{"formula": "ScMnO3", "sg": "P21/c, no. 14", "xc": "r²SCAN+U", "isochoric specific heat at 298 K [J/(g K)]": 0.642}
{"formula": "Sn2Yb2O7", "sg": "Fd-3m, no. 227", "xc": "r²SCAN", "net magnetic moment [μB per atom]": 0.18}
{"formula": "Sc2Ba3O5F2", "sg": "I4/mmm, no. 139", "xc": "r²SCAN", "highest polar longitudinal frequency [cm-1]": 747}
{"formula": "antiperovskite ZnMn3N", "xc": "r²SCAN", "strongest Raman line efficiency [×10⁻⁹ per cm per sr]": 0, "total Raman efficiency [×10⁻⁹ per cm per sr]": 0}